Relaxed structures from a DFT study of the etch step (*Ge)2(*GeBr)GeBr + MeOH(g) → (*Ge)2(*GeBr)Ge(OCH3) + HBr(g) (MeOH replacing Br) on Ge(100)-(2×1), with one Br on each dimer atom

They can include metastable forms, forms that only their symmetry keeps from distorting, and reference structures, such as a clean host or a free molecule. Many lattices were held, and may come from another functional. Learned potentials proposed many of the starting structures, and made any amorphous part.

A slab (8 Br, 1 C, 56 Ge, 20 H and 1 O atoms), relaxed in r2SCAN+rVV10 with the first 32 atoms held:
86
Lattice="11.3135 0 0 0 11.3135 0 0 0 27.5" pbc="T T F"
H 3.677 0.849 6.007
H 9.331 0.846 6
H 4.808 1.98 6.007
H 10.467 1.982 6
H 0.846 3.674 6
H 6.505 3.677 6.007
H 1.982 4.811 6
H 7.637 4.808 6.007
H 3.674 6.503 6
H 9.334 6.505 6.007
H 4.811 7.639 6
H 10.465 7.637 6.007
H 0.849 9.334 6.007
H 6.503 9.331 6
H 1.98 10.465 6.007
H 7.639 10.467 6
Ge 2.828 0 6.937
Ge 8.485 0 6.937
Ge 0 2.828 6.937
Ge 5.657 2.828 6.937
Ge 2.828 5.657 6.937
Ge 8.485 5.657 6.937
Ge 0 8.485 6.937
Ge 5.657 8.485 6.937
Ge 1.414 1.414 8.352
Ge 7.071 1.414 8.352
Ge 4.243 4.243 8.352
Ge 9.899 4.243 8.352
Ge 1.414 7.071 8.352
Ge 7.071 7.071 8.352
Ge 4.243 9.899 8.352
Ge 9.899 9.899 8.352
Ge 11.293 0.023 9.762
Ge 2.802 2.85 9.762
Ge 8.505 2.812 9.764
Ge 0.018 5.638 9.767
Ge 5.639 5.678 9.761
Ge 2.852 8.465 9.763
Ge 8.468 8.502 9.767
Ge 5.679 11.287 9.762
Ge 4.236 1.408 11.088
Ge 7.073 4.248 11.104
Ge 9.899 7.072 11.115
Ge 1.419 9.904 11.096
Ge 9.9 1.419 11.254
Ge 1.411 4.245 11.261
Ge 4.247 7.068 11.254
Ge 7.077 9.895 11.259
Ge 2.829 0 12.482
Ge 5.644 2.824 12.452
Ge 8.484 5.658 12.5
Ge 0.014 8.494 12.478
Ge 8.483 0.011 12.711
Ge 11.304 2.835 12.725
Ge 2.839 5.65 12.715
Ge 5.667 8.472 12.721
Ge 1.481 1.364 14.03
Ge 7.003 1.502 13.999
Ge 4.335 4.181 14.014
Ge 1.367 7.138 14.024
Ge 9.983 9.866 14.017
Ge 4.192 9.96 14.023
Ge 9.824 4.311 14.059
Ge 7.13 6.987 14.065
Ge 5.145 0.526 15.265
Ge 3.366 2.31 15.269
Ge 7.971 3.319 15.325
Ge 10.82 6.184 15.295
Ge 9.031 7.989 15.251
Ge 2.322 9.013 15.282
Ge 0.548 10.796 15.291
Ge 6.163 5.124 15.359
Br 8.779 2.235 17.199
Br 5.054 5.888 17.233
Br 0.22 5.675 17.434
Br 8.49 8.696 17.413
Br 2.826 2.776 17.464
O 8.227 5.415 17.536
H 8.541 6.331 17.546
Br 2.801 8.603 17.502
Br 0.141 11.227 17.522
Br 5.638 11.309 17.458
H 7.35 4.193 18.922
C 7.967 5.09 18.903
H 8.902 4.893 19.439
H 7.423 5.9 19.397

A slab (8 Br, 1 C, 56 Ge, 20 H and 1 O atoms), relaxed in r2SCAN+rVV10 with the first 32 atoms held:
86
Lattice="11.3135 0 0 0 11.3135 0 0 0 27.5" pbc="T T F"
H 3.677 0.849 6.007
H 9.331 0.846 6
H 4.808 1.98 6.007
H 10.467 1.982 6
H 0.846 3.674 6
H 6.505 3.677 6.007
H 1.982 4.811 6
H 7.637 4.808 6.007
H 3.674 6.503 6
H 9.334 6.505 6.007
H 4.811 7.639 6
H 10.465 7.637 6.007
H 0.849 9.334 6.007
H 6.503 9.331 6
H 1.98 10.465 6.007
H 7.639 10.467 6
Ge 2.828 0 6.937
Ge 8.485 0 6.937
Ge 0 2.828 6.937
Ge 5.657 2.828 6.937
Ge 2.828 5.657 6.937
Ge 8.485 5.657 6.937
Ge 0 8.485 6.937
Ge 5.657 8.485 6.937
Ge 1.414 1.414 8.352
Ge 7.071 1.414 8.352
Ge 4.243 4.243 8.352
Ge 9.899 4.243 8.352
Ge 1.414 7.071 8.352
Ge 7.071 7.071 8.352
Ge 4.243 9.899 8.352
Ge 9.899 9.899 8.352
Ge 11.293 0.021 9.759
Ge 2.809 2.847 9.76
Ge 8.502 2.815 9.768
Ge 0.013 5.639 9.768
Ge 5.639 5.676 9.763
Ge 2.854 8.462 9.761
Ge 8.468 8.501 9.765
Ge 5.68 11.29 9.763
Ge 4.247 1.415 11.096
Ge 7.073 4.252 11.115
Ge 9.887 7.067 11.119
Ge 1.418 9.899 11.091
Ge 1.412 4.24 11.25
Ge 9.898 1.416 11.251
Ge 4.249 7.069 11.256
Ge 7.077 9.894 11.255
Ge 2.829 0.002 12.466
Ge 5.659 2.825 12.479
Ge 8.466 5.668 12.524
Ge 0.008 8.486 12.468
Ge 8.489 0.002 12.71
Ge 11.31 2.829 12.713
Ge 2.828 5.651 12.704
Ge 5.67 8.475 12.719
Ge 1.472 1.34 14.019
Ge 7.013 1.475 14.027
Ge 4.289 4.163 14.019
Ge 9.835 4.301 14.044
Ge 1.352 7.13 14.013
Ge 9.978 9.842 14.013
Ge 4.185 9.963 14.001
Ge 7.108 7.007 14.103
Ge 5.135 0.513 15.273
Ge 3.346 2.287 15.272
Ge 7.954 3.35 15.293
Ge 6.121 5.097 15.329
Ge 10.797 6.181 15.288
Ge 9.03 7.985 15.281
Ge 2.328 8.993 15.26
Ge 0.542 10.778 15.29
O 5.59 5.335 17.017
Br 2.846 2.855 17.448
Br 2.937 8.349 17.391
Br 8.652 8.717 17.443
Br 0.1 0.047 17.476
Br 8.494 2.741 17.46
Br 0.019 5.653 17.47
Br 5.645 11.265 17.452
H 7.569 5.811 17.582
C 6.535 5.914 17.93
H 6.31 6.976 18.065
H 3.987 5.368 18.485
H 6.444 5.393 18.885
Br 3.501 5.639 19.806

A slab (8 Br, 1 C, 56 Ge, 20 H and 1 O atoms), relaxed in r2SCAN+rVV10 with the first 32 atoms held:
86
Lattice="11.3135 0 0 0 11.3135 0 0 0 27.5" pbc="T T F"
H 3.677 0.849 6.007
H 9.331 0.846 6
H 4.808 1.98 6.007
H 10.467 1.982 6
H 0.846 3.674 6
H 6.505 3.677 6.007
H 1.982 4.811 6
H 7.637 4.808 6.007
H 3.674 6.503 6
H 9.334 6.505 6.007
H 4.811 7.639 6
H 10.465 7.637 6.007
H 0.849 9.334 6.007
H 6.503 9.331 6
H 1.98 10.465 6.007
H 7.639 10.467 6
Ge 2.828 0 6.937
Ge 8.485 0 6.937
Ge 0 2.828 6.937
Ge 5.657 2.828 6.937
Ge 2.828 5.657 6.937
Ge 8.485 5.657 6.937
Ge 0 8.485 6.937
Ge 5.657 8.485 6.937
Ge 1.414 1.414 8.352
Ge 7.071 1.414 8.352
Ge 4.243 4.243 8.352
Ge 9.899 4.243 8.352
Ge 1.414 7.071 8.352
Ge 7.071 7.071 8.352
Ge 4.243 9.899 8.352
Ge 9.899 9.899 8.352
Ge 11.294 0.02 9.762
Ge 2.811 2.847 9.764
Ge 8.504 2.809 9.765
Ge 0.021 5.635 9.762
Ge 5.637 5.677 9.762
Ge 2.847 8.466 9.764
Ge 8.468 8.504 9.764
Ge 5.677 11.294 9.763
Ge 4.246 1.416 11.105
Ge 7.071 4.244 11.104
Ge 9.902 7.07 11.102
Ge 1.414 9.901 11.104
Ge 9.901 1.414 11.253
Ge 1.416 4.242 11.254
Ge 4.245 7.072 11.253
Ge 7.073 9.899 11.252
Ge 2.83 0.001 12.48
Ge 5.658 2.832 12.487
Ge 8.487 5.658 12.48
Ge -0.001 8.486 12.48
Ge 8.486 0.001 12.711
Ge 0.002 2.827 12.712
Ge 2.831 5.657 12.711
Ge 5.659 8.485 12.712
Ge 1.479 1.351 14.03
Ge 7.009 1.474 14.03
Ge 4.306 4.184 14.035
Ge 9.839 4.304 14.025
Ge 7.135 7.008 14.029
Ge 1.353 7.133 14.024
Ge 9.965 9.84 14.028
Ge 4.182 9.963 14.025
Ge 5.134 0.522 15.288
Ge 3.35 2.309 15.288
Ge 7.964 3.353 15.279
Ge 6.181 5.137 15.294
Ge 10.788 6.183 15.278
Ge 9.006 7.969 15.286
Ge 2.311 9.004 15.281
Ge 0.526 10.79 15.288
Br 2.866 8.443 17.446
Br 11.298 0.003 17.465
Br 8.52 2.836 17.463
Br 2.809 2.854 17.462
Br 5.701 5.654 17.482
Br 11.31 5.651 17.466
Br 8.483 8.456 17.473
Br 5.686 11.294 17.458
H 8.52 5.616 18.876
O 8.348 5.829 19.8
H 8.932 3.924 20.448
H 10.23 5.148 20.422
C 9.159 4.987 20.603
H 8.945 5.235 21.643

A slab (8 Br, 1 C, 56 Ge, 20 H and 1 O atoms), relaxed in r2SCAN+rVV10 with the first 32 atoms held:
86
Lattice="11.3135 0 0 0 11.3135 0 0 0 27.5" pbc="T T F"
H 3.677 0.849 6.007
H 9.331 0.846 6
H 4.808 1.98 6.007
H 10.467 1.982 6
H 0.846 3.674 6
H 6.505 3.677 6.007
H 1.982 4.811 6
H 7.637 4.808 6.007
H 3.674 6.503 6
H 9.334 6.505 6.007
H 4.811 7.639 6
H 10.465 7.637 6.007
H 0.849 9.334 6.007
H 6.503 9.331 6
H 1.98 10.465 6.007
H 7.639 10.467 6
Ge 2.828 0 6.937
Ge 8.485 0 6.937
Ge 0 2.828 6.937
Ge 5.657 2.828 6.937
Ge 2.828 5.657 6.937
Ge 8.485 5.657 6.937
Ge 0 8.485 6.937
Ge 5.657 8.485 6.937
Ge 1.414 1.414 8.352
Ge 7.071 1.414 8.352
Ge 4.243 4.243 8.352
Ge 9.899 4.243 8.352
Ge 1.414 7.071 8.352
Ge 7.071 7.071 8.352
Ge 4.243 9.899 8.352
Ge 9.899 9.899 8.352
Ge 11.288 0.021 9.761
Ge 2.812 2.847 9.766
Ge 8.5 2.81 9.766
Ge 0.026 5.635 9.76
Ge 5.636 5.675 9.764
Ge 2.85 8.46 9.762
Ge 8.464 8.511 9.763
Ge 5.677 11.297 9.763
Ge 4.246 1.417 11.11
Ge 7.066 4.241 11.111
Ge 9.906 7.074 11.087
Ge 1.409 9.893 11.089
Ge 9.894 1.415 11.256
Ge 1.42 4.243 11.258
Ge 4.244 7.066 11.259
Ge 7.068 9.906 11.258
Ge 5.65 2.833 12.507
Ge 8.495 5.667 12.461
Ge 0 8.483 12.475
Ge 2.819 11.303 12.462
Ge 8.474 0.012 12.726
Ge 0.004 2.825 12.705
Ge 2.839 5.647 12.729
Ge 5.66 8.482 12.71
Ge 1.488 1.349 14.008
Ge 9.843 4.315 14.004
Ge 7.138 6.998 14.009
Ge 1.356 7.131 14.026
Ge 9.958 9.839 14.018
Ge 4.169 9.957 14.008
Ge 6.996 1.489 14.065
Ge 4.31 4.171 14.077
Ge 5.111 0.495 15.3
Ge 3.323 2.299 15.326
Ge 7.989 3.379 15.296
Ge 6.181 5.163 15.317
Ge 10.789 6.187 15.274
Ge 9.007 7.964 15.271
Ge 2.295 9.014 15.277
Ge 0.518 10.794 15.267
Br 2.353 2.891 17.331
Br 5.559 6.146 17.306
H 6.318 2.201 17.437
Br 8.856 2.73 17.355
Br 5.784 10.949 17.353
O 5.62 2.87 17.47
Br 11.294 5.74 17.481
Br 2.737 8.545 17.493
Br 8.576 8.471 17.48
Br 11.297 11.227 17.469
C 5.421 3.119 18.865
H 4.605 3.832 18.954
H 6.324 3.547 19.313
H 5.149 2.195 19.386

A slab (8 Br, 1 C, 56 Ge, 20 H and 1 O atoms), relaxed in r2SCAN+rVV10 with the first 32 atoms held:
86
Lattice="11.3135 0 0 0 11.3135 0 0 0 27.5" pbc="T T F"
H 3.677 0.849 6.007
H 9.331 0.846 6
H 4.808 1.98 6.007
H 10.467 1.982 6
H 0.846 3.674 6
H 6.505 3.677 6.007
H 1.982 4.811 6
H 7.637 4.808 6.007
H 3.674 6.503 6
H 9.334 6.505 6.007
H 4.811 7.639 6
H 10.465 7.637 6.007
H 0.849 9.334 6.007
H 6.503 9.331 6
H 1.98 10.465 6.007
H 7.639 10.467 6
Ge 2.828 0 6.937
Ge 8.485 0 6.937
Ge 0 2.828 6.937
Ge 5.657 2.828 6.937
Ge 2.828 5.657 6.937
Ge 8.485 5.657 6.937
Ge 0 8.485 6.937
Ge 5.657 8.485 6.937
Ge 1.414 1.414 8.352
Ge 7.071 1.414 8.352
Ge 4.243 4.243 8.352
Ge 9.899 4.243 8.352
Ge 1.414 7.071 8.352
Ge 7.071 7.071 8.352
Ge 4.243 9.899 8.352
Ge 9.899 9.899 8.352
Ge 11.293 0.024 9.761
Ge 8.504 2.812 9.765
Ge 2.8 2.852 9.761
Ge 0.019 5.637 9.766
Ge 5.639 5.678 9.763
Ge 2.853 8.464 9.763
Ge 8.468 8.502 9.764
Ge 5.677 11.288 9.762
Ge 4.234 1.41 11.087
Ge 7.071 4.245 11.106
Ge 9.897 7.068 11.11
Ge 1.418 9.903 11.092
Ge 9.9 1.419 11.254
Ge 1.41 4.243 11.262
Ge 4.248 7.07 11.257
Ge 7.073 9.891 11.257
Ge 2.827 0.001 12.477
Ge 5.641 2.824 12.457
Ge 8.484 5.655 12.499
Ge 0.012 8.49 12.469
Ge 8.479 0.009 12.705
Ge 11.302 2.836 12.728
Ge 2.836 5.653 12.712
Ge 5.667 8.473 12.726
Ge 1.478 1.358 14.028
Ge 7 1.498 14
Ge 4.327 4.182 14.019
Ge 1.355 7.134 14.016
Ge 9.982 9.859 14.006
Ge 4.188 9.963 14.02
Ge 9.824 4.312 14.06
Ge 7.136 6.988 14.066
Ge 5.137 0.53 15.266
Ge 3.355 2.31 15.272
Ge 7.969 3.32 15.321
Ge 10.82 6.18 15.307
Ge 9.035 7.988 15.256
Ge 2.319 9.006 15.27
Ge 0.544 10.787 15.286
Ge 6.165 5.119 15.35
Br 8.766 2.264 17.211
Br 5.171 5.792 17.32
Br 0.299 5.653 17.407
Br 8.424 8.736 17.385
Br 5.626 0.019 17.465
Br 2.804 2.749 17.469
Br 2.835 8.583 17.477
Br 0.117 11.203 17.516
O 8.336 5.449 17.647
H 8.332 6.414 17.572
C 8.267 5.188 19.049
H 8.024 4.135 19.18
H 9.229 5.394 19.533
H 7.484 5.791 19.521

A slab (8 Br, 1 C, 56 Ge, 20 H and 1 O atoms), relaxed in r2SCAN+rVV10 with the first 32 atoms held:
86
Lattice="11.3135 0 0 0 11.3135 0 0 0 27.5" pbc="T T F"
H 3.677 0.849 6.007
H 9.331 0.846 6
H 4.808 1.98 6.007
H 10.467 1.982 6
H 0.846 3.674 6
H 6.505 3.677 6.007
H 1.982 4.811 6
H 7.637 4.808 6.007
H 3.674 6.503 6
H 9.334 6.505 6.007
H 4.811 7.639 6
H 10.465 7.637 6.007
H 0.849 9.334 6.007
H 6.503 9.331 6
H 1.98 10.465 6.007
H 7.639 10.467 6
Ge 2.828 0 6.937
Ge 8.485 0 6.937
Ge 0 2.828 6.937
Ge 5.657 2.828 6.937
Ge 2.828 5.657 6.937
Ge 8.485 5.657 6.937
Ge 0 8.485 6.937
Ge 5.657 8.485 6.937
Ge 1.414 1.414 8.352
Ge 7.071 1.414 8.352
Ge 4.243 4.243 8.352
Ge 9.899 4.243 8.352
Ge 1.414 7.071 8.352
Ge 7.071 7.071 8.352
Ge 4.243 9.899 8.352
Ge 9.899 9.899 8.352
Ge 11.293 0.021 9.762
Ge 2.81 2.847 9.764
Ge 8.504 2.81 9.764
Ge 0.021 5.636 9.762
Ge 5.636 5.677 9.762
Ge 2.847 8.467 9.764
Ge 8.467 8.503 9.764
Ge 5.677 11.293 9.762
Ge 4.244 1.412 11.105
Ge 7.069 4.243 11.103
Ge 9.899 7.069 11.103
Ge 1.412 9.9 11.103
Ge 9.899 1.414 11.253
Ge 1.415 4.241 11.253
Ge 4.243 7.072 11.253
Ge 7.07 9.897 11.253
Ge 2.827 -0.001 12.482
Ge 5.657 2.827 12.483
Ge 8.483 5.657 12.482
Ge 11.312 8.484 12.48
Ge 8.484 -0.001 12.711
Ge 11.312 2.829 12.712
Ge 2.83 5.656 12.711
Ge 5.657 8.485 12.714
Ge 1.475 1.351 14.029
Ge 7.008 1.473 14.03
Ge 4.306 4.181 14.029
Ge 9.831 4.302 14.027
Ge 7.128 7.003 14.032
Ge 1.352 7.132 14.025
Ge 9.963 9.839 14.029
Ge 4.179 9.961 14.029
Ge 5.131 0.524 15.286
Ge 3.347 2.309 15.284
Ge 7.966 3.341 15.292
Ge 6.181 5.126 15.292
Ge 10.791 6.175 15.28
Ge 9.009 7.958 15.277
Ge 2.306 9.003 15.285
Ge 0.524 10.79 15.29
Br 11.297 0.014 17.465
Br 8.513 2.841 17.467
Br 2.802 2.857 17.456
Br 11.307 5.646 17.467
Br 5.665 5.66 17.471
Br 2.853 8.446 17.455
Br 8.476 8.499 17.464
Br 5.67 11.306 17.464
H 8.849 6.025 18.9
O 8.602 5.621 19.74
H 7.032 6.978 20.034
C 7.943 6.604 20.521
H 8.595 7.459 20.745
H 7.661 6.128 21.461

A slab (7 Br, 1 C, 56 Ge, 19 H and 1 O atoms), relaxed in r2SCAN+rVV10 with the first 32 atoms held:
84
Lattice="11.3135 0 0 0 11.3135 0 0 0 27.5" pbc="T T F"
H 3.677 0.849 6.007
H 9.331 0.846 6
H 4.808 1.98 6.007
H 10.467 1.982 6
H 0.846 3.674 6
H 6.505 3.677 6.007
H 1.982 4.811 6
H 7.637 4.808 6.007
H 3.674 6.503 6
H 9.334 6.505 6.007
H 4.811 7.639 6
H 10.465 7.637 6.007
H 0.849 9.334 6.007
H 6.503 9.331 6
H 1.98 10.465 6.007
H 7.639 10.467 6
Ge 2.828 0 6.937
Ge 8.485 0 6.937
Ge 0 2.828 6.937
Ge 5.657 2.828 6.937
Ge 2.828 5.657 6.937
Ge 8.485 5.657 6.937
Ge 0 8.485 6.937
Ge 5.657 8.485 6.937
Ge 1.414 1.414 8.352
Ge 7.071 1.414 8.352
Ge 4.243 4.243 8.352
Ge 9.899 4.243 8.352
Ge 1.414 7.071 8.352
Ge 7.071 7.071 8.352
Ge 4.243 9.899 8.352
Ge 9.899 9.899 8.352
Ge 11.293 0.02 9.763
Ge 2.808 2.847 9.765
Ge 8.507 2.806 9.761
Ge 0.021 5.636 9.762
Ge 5.635 5.679 9.76
Ge 2.844 8.47 9.765
Ge 8.468 8.505 9.764
Ge 5.677 11.293 9.763
Ge 4.243 1.414 11.103
Ge 7.072 4.242 11.092
Ge 9.901 7.07 11.102
Ge 1.411 9.903 11.11
Ge 4.241 7.075 11.25
Ge 9.901 1.413 11.256
Ge 1.411 4.241 11.256
Ge 7.075 9.902 11.254
Ge 2.828 0.007 12.488
Ge 5.66 2.833 12.472
Ge 8.484 5.654 12.47
Ge 11.309 8.487 12.488
Ge 8.488 0.005 12.721
Ge 11.309 2.827 12.721
Ge 2.831 5.654 12.704
Ge 5.663 8.485 12.705
Ge 1.474 1.352 14.046
Ge 7.008 1.491 14.028
Ge 4.318 4.189 14.015
Ge 9.822 4.305 14.029
Ge 7.13 6.996 14.011
Ge 1.352 7.125 14.022
Ge 9.964 9.842 14.046
Ge 4.189 9.962 14.022
Ge 5.135 0.528 15.282
Ge 3.36 2.322 15.273
Ge 7.951 3.362 15.308
Ge 6.155 5.163 15.317
Ge 10.786 6.179 15.281
Ge 8.994 7.956 15.271
Ge 2.327 8.987 15.274
Ge 0.542 10.774 15.301
O 5.554 5.784 16.866
Br 8.625 2.681 17.418
Br 2.925 8.39 17.422
Br 5.664 0.012 17.47
Br 2.891 2.935 17.453
Br 11.3 5.648 17.468
Br 8.384 8.433 17.45
Br 0.052 11.268 17.502
C 6.051 5.333 18.126
H 7.126 5.514 18.226
H 5.845 4.268 18.279
H 5.522 5.909 18.889

A slab (7 Br, 1 C, 56 Ge, 19 H and 1 O atoms), relaxed in r2SCAN+rVV10 with the first 32 atoms held:
84
Lattice="11.3135 0 0 0 11.3135 0 0 0 27.5" pbc="T T F"
H 3.677 0.849 6.007
H 9.331 0.846 6
H 4.808 1.98 6.007
H 10.467 1.982 6
H 0.846 3.674 6
H 6.505 3.677 6.007
H 1.982 4.811 6
H 7.637 4.808 6.007
H 3.674 6.503 6
H 9.334 6.505 6.007
H 4.811 7.639 6
H 10.465 7.637 6.007
H 0.849 9.334 6.007
H 6.503 9.331 6
H 1.98 10.465 6.007
H 7.639 10.467 6
Ge 2.828 0 6.937
Ge 8.485 0 6.937
Ge 0 2.828 6.937
Ge 5.657 2.828 6.937
Ge 2.828 5.657 6.937
Ge 8.485 5.657 6.937
Ge 0 8.485 6.937
Ge 5.657 8.485 6.937
Ge 1.414 1.414 8.352
Ge 7.071 1.414 8.352
Ge 4.243 4.243 8.352
Ge 9.899 4.243 8.352
Ge 1.414 7.071 8.352
Ge 7.071 7.071 8.352
Ge 4.243 9.899 8.352
Ge 9.899 9.899 8.352
Ge 11.292 0.022 9.761
Ge 2.807 2.849 9.761
Ge 8.504 2.814 9.767
Ge 0.012 5.638 9.765
Ge 5.638 5.677 9.763
Ge 2.851 8.466 9.764
Ge 8.467 8.502 9.765
Ge 5.678 11.29 9.759
Ge 4.244 1.411 11.092
Ge 7.072 4.25 11.109
Ge 9.888 7.066 11.117
Ge 1.415 9.902 11.098
Ge 1.408 4.242 11.25
Ge 9.9 1.417 11.254
Ge 4.247 7.073 11.255
Ge 7.074 9.9 11.252
Ge 2.827 0.008 12.474
Ge 5.659 2.818 12.467
Ge 8.465 5.666 12.515
Ge 0.005 8.485 12.474
Ge 8.487 0.004 12.712
Ge 11.311 2.83 12.719
Ge 2.827 5.652 12.698
Ge 5.665 8.487 12.715
Ge 1.48 1.352 14.032
Ge 7.013 1.484 14.03
Ge 4.299 4.168 13.994
Ge 9.829 4.3 14.043
Ge 1.355 7.127 14.017
Ge 9.978 9.846 14.018
Ge 4.185 9.972 14.01
Ge 7.112 7.018 14.082
Ge 5.133 0.528 15.28
Ge 3.353 2.316 15.284
Ge 7.94 3.37 15.296
Ge 6.114 5.122 15.301
Ge 10.793 6.181 15.283
Ge 9.026 7.981 15.277
Ge 2.327 8.993 15.265
Ge 0.542 10.783 15.292
O 5.424 5.338 16.918
Br 2.936 8.369 17.406
Br 0.052 0.033 17.475
Br 8.464 2.787 17.476
Br 2.834 2.894 17.453
Br 11.301 5.653 17.472
Br 8.589 8.622 17.457
Br 5.659 11.272 17.455
H 7.226 5.759 17.925
H 6.004 7.057 17.933
C 6.153 5.974 17.969
H 5.757 5.582 18.909

A slab (7 Br, 1 C, 56 Ge, 19 H and 1 O atoms), relaxed in r2SCAN+rVV10 with the first 32 atoms held:
84
Lattice="11.3135 0 0 0 11.3135 0 0 0 27.5" pbc="T T F"
H 3.677 0.849 6.007
H 9.331 0.846 6
H 4.808 1.98 6.007
H 10.467 1.982 6
H 0.846 3.674 6
H 6.505 3.677 6.007
H 1.982 4.811 6
H 7.637 4.808 6.007
H 3.674 6.503 6
H 9.334 6.505 6.007
H 4.811 7.639 6
H 10.465 7.637 6.007
H 0.849 9.334 6.007
H 6.503 9.331 6
H 1.98 10.465 6.007
H 7.639 10.467 6
Ge 2.828 0 6.937
Ge 8.485 0 6.937
Ge 0 2.828 6.937
Ge 5.657 2.828 6.937
Ge 2.828 5.657 6.937
Ge 8.485 5.657 6.937
Ge 0 8.485 6.937
Ge 5.657 8.485 6.937
Ge 1.414 1.414 8.352
Ge 7.071 1.414 8.352
Ge 4.243 4.243 8.352
Ge 9.899 4.243 8.352
Ge 1.414 7.071 8.352
Ge 7.071 7.071 8.352
Ge 4.243 9.899 8.352
Ge 9.899 9.899 8.352
Ge 11.293 0.021 9.764
Ge 2.808 2.847 9.764
Ge 8.507 2.807 9.762
Ge 0.019 5.637 9.763
Ge 5.635 5.678 9.76
Ge 2.845 8.469 9.765
Ge 8.468 8.504 9.765
Ge 5.677 11.293 9.762
Ge 4.243 1.413 11.103
Ge 7.072 4.243 11.095
Ge 9.9 7.07 11.106
Ge 1.412 9.902 11.108
Ge 9.901 1.414 11.257
Ge 1.411 4.24 11.255
Ge 4.242 7.074 11.25
Ge 7.074 9.902 11.254
Ge 2.827 0.005 12.488
Ge 5.659 2.83 12.471
Ge 8.481 5.655 12.477
Ge 11.311 8.486 12.488
Ge 8.487 0.004 12.72
Ge 11.31 2.827 12.722
Ge 2.83 5.652 12.703
Ge 5.663 8.484 12.707
Ge 1.475 1.352 14.046
Ge 7.007 1.488 14.027
Ge 4.317 4.185 14.012
Ge 9.822 4.305 14.031
Ge 7.126 6.995 14.022
Ge 1.355 7.126 14.024
Ge 9.967 9.844 14.043
Ge 4.189 9.961 14.022
Ge 5.134 0.527 15.282
Ge 3.36 2.321 15.276
Ge 7.953 3.356 15.308
Ge 6.15 5.148 15.317
Ge 10.787 6.18 15.281
Ge 8.998 7.959 15.267
Ge 2.329 8.987 15.277
Ge 0.543 10.775 15.302
O 5.503 5.689 16.876
Br 8.629 2.673 17.416
Br 2.925 8.388 17.424
Br 8.396 8.455 17.446
Br 5.662 0.01 17.469
Br 2.891 2.924 17.458
Br 11.292 5.653 17.472
Br 0.053 11.269 17.502
C 6.133 5.389 18.122
H 7.211 5.58 18.096
H 5.956 4.347 18.408
H 5.681 6.049 18.864

A slab (7 Br, 1 C, 56 Ge, 19 H and 1 O atoms), relaxed in r2SCAN+rVV10 with the first 32 atoms held:
84
Lattice="11.3135 0 0 0 11.3135 0 0 0 27.5" pbc="T T F"
H 3.677 0.848 6.007
H 9.331 0.846 6
H 4.808 1.98 6.007
H 10.467 1.982 6
H 0.846 3.674 6
H 6.505 3.677 6.007
H 1.982 4.811 6
H 7.637 4.808 6.007
H 3.674 6.503 6
H 9.334 6.505 6.007
H 4.811 7.639 6
H 10.465 7.637 6.007
H 0.848 9.334 6.007
H 6.503 9.331 6
H 1.98 10.465 6.007
H 7.639 10.467 6
Ge 2.828 0 6.937
Ge 8.485 0 6.937
Ge 0 2.828 6.937
Ge 5.657 2.828 6.937
Ge 2.828 5.657 6.937
Ge 8.485 5.657 6.937
Ge 0 8.485 6.937
Ge 5.657 8.485 6.937
Ge 1.414 1.414 8.352
Ge 7.071 1.414 8.352
Ge 4.243 4.243 8.352
Ge 9.899 4.243 8.352
Ge 1.414 7.071 8.352
Ge 7.071 7.071 8.352
Ge 4.243 9.899 8.352
Ge 9.899 9.899 8.352
Ge 11.291 0.022 9.764
Ge 2.807 2.849 9.763
Ge 8.505 2.813 9.768
Ge 0.011 5.639 9.766
Ge 5.638 5.677 9.764
Ge 2.85 8.467 9.764
Ge 8.467 8.504 9.767
Ge 5.678 11.29 9.761
Ge 4.245 1.411 11.095
Ge 7.073 4.249 11.111
Ge 9.888 7.067 11.119
Ge 1.414 9.902 11.101
Ge 9.9 1.417 11.257
Ge 1.406 4.242 11.251
Ge 4.247 7.073 11.255
Ge 7.074 9.901 11.256
Ge 2.827 0.006 12.478
Ge 5.663 2.815 12.471
Ge 8.466 5.666 12.518
Ge 0.006 8.483 12.48
Ge 8.487 0.005 12.718
Ge 11.309 2.83 12.721
Ge 2.826 5.652 12.698
Ge 5.666 8.486 12.718
Ge 1.481 1.354 14.035
Ge 7.017 1.486 14.04
Ge 4.3 4.167 13.992
Ge 9.827 4.3 14.049
Ge 1.359 7.127 14.024
Ge 9.98 9.846 14.024
Ge 4.186 9.97 14.016
Ge 7.114 7.02 14.086
Ge 5.134 0.527 15.284
Ge 3.354 2.318 15.288
Ge 7.935 3.377 15.31
Ge 6.106 5.128 15.304
Ge 10.796 6.179 15.285
Ge 9.029 7.979 15.284
Ge 2.326 8.997 15.275
Ge 0.542 10.788 15.295
O 5.379 5.355 16.904
Br 2.92 8.39 17.425
Br 0.032 0.041 17.472
Br 8.454 2.806 17.494
Br 2.829 2.883 17.459
Br 11.308 5.644 17.472
Br 8.593 8.597 17.47
Br 5.661 11.274 17.461
H 6.016 7.114 17.821
H 7.109 5.72 18.04
C 6.061 6.029 17.961
H 5.546 5.763 18.887
